B diffusion along the coherent interface of W(001) with TiN(001), lattices matched 1:1 by surface cells, in-plane rotation 0°, TiN lattice strained to fit by 5.9% and 5.9% by RPBE (remark: the same calculation in r2SCAN missed its lab check; an idealized interface) => barrier to interstitial diffusion of B along [010] 2.19 eV, barrier to interstitial diffusion of B along [-100] 2.19 eV
zinc-blende CdTe in F-43m, In on Cd's site, charge +1, atom: Cd with 4 Te at 2.83 to 2.89 Å, 4.7 Å from the defect by HSE06 ΔSCF on r2SCAN geometries (remark: such values missed their lab check, which had only other elements) => ΔBE(Cd 3d) vs. defect-free bulk 0.30 eV
reaction Ni(tmeda)Cl2* + SiH3* → Ni(tmeda)Cl* + SiH3Cl* on Ni/Si-terminated NiSi(010) (axes b < a < c), tmeda: tetramethylethylenediamine by optB88-vdW//rev-vdW-DF2 (remark: this method puts whole depositions too far uphill; a pose with a barely broken bond is lower) => reaction energy with each species adsorbed separately -0.15 eV
H-covered Si(111), neutral N atom on Si's site, 1.15 nm² cell by HSE06-D3(BJ)//r2SCAN+rVV10 (remark: r2SCAN+rVV10 missed its lab check) => segregation energy from layer 8 to the surface layer, with the site's H released as ½ H2 gas (negative if favorable) -0.93 eV